compound; space group; case; functional; result
trigonal SnGe₁₂Si₃; No. 156; -; GGA-PBEsol; "shear modulus (Hill average) 47.97 GPa; Young's modulus (Hill average) 117.0 GPa; elastic constant C11 140.4 GPa; elastic constant C12 40.29 GPa; elastic constant C13 27.37 GPa; elastic constant C33 154.2 GPa"
rhombohedral V₃Mo₃Sn₂; No. 155; on the lattice of V3Mo3Ge2; HSEsol; theoretical band gap 0.0 eV
monoclinic CaGe₃S₄; No. 6; +1.2% biaxial strain in the (010) plane; rVV10; "energy relative to the unstrained cell 1.604 meV/atom; mean in-plane stress, positive in tension 0.928 GPa"
NbPtCu2; P4/mmm; -; r²SCAN; "density of states within about 0.2 eV of the Fermi level 1.071 states/eV per atom; mean Fermi velocity 3.290 10⁵ m/s"
rhombohedral Ge₄SSe₃; No. 166; -; r²SCAN; formation energy -0.1 eV/atom
orthorhombic LaZnInGa₂; No. 44; -; GGA-PBEsol; "lowest optical phonon at the zone centre (negative if imaginary) 48.11 cm⁻¹; electron-phonon coupling constant λ 0.231; electrons' mean free path at 300 K 13.14 nm"
tetragonal In₄N₂PAs; No. 82; +3% biaxial strain in the (001) plane; PET-OMAD-S (machine-learned potential); volume 21 Å³/atom
tetragonal lithia (Li₂O); No. 136; +3% biaxial strain in the (001) plane, other dimensions held; LDA; theoretical smallest direct gap 3.240 eV